At the PBEsol ΔSCF on HSE06 geometries level, a Si atom (bonded to 2 O at 1.61 to 1.63 Å and 2 Si at 2.31 to 2.34 Å; bonded to the added O; 0.6 Å into the Si from the interface) at interstitial O (charge 0; 2.0 Å into the Si from the interface) in a stack of SiO$_{2}$ on (110)-oriented Si (remark: atoms' shifts narrowly missed their lab check; one small model of the interface; the frozen core made Si's shifts 12% too large in test molecules) shows a Si 2p BE shift (zero at the mean line inside defect-free Si) of 1.28 eV, a Si 2p initial-state shift with respect to the average binding energy in the interior of the silicon without the defect of 0.47 eV and a Si 2p XPS shift, screening part (ref. average peak position inside defect-free silicon) of 0.81 eV.
According to HSE06 ΔSCF, a Si atom (bonded to 3 O at 1.58 to 1.59 Å and 1 F at 1.69 Å; bonded to the added F; 2.6 Å into the amorphous SiO2 from the interface at the Si face (0001) of 4H-SiC) at an O vacancy with added F (charge +1; 0.9 Å into the amorphous SiO2 from the interface at the Si face (0001) of 4H-SiC) in a stack of SiO2 on the polar faces of 4H-SiC (remark: atoms' shifts narrowly missed their lab check; one small model of the interface; the frozen core made Si's shifts 12% too large in test molecules; includes this model's interface dipole) has a Si 2p XPS chemical shift from the mean binding energy in the defect-free 4H-SiC interior of 4.17 eV.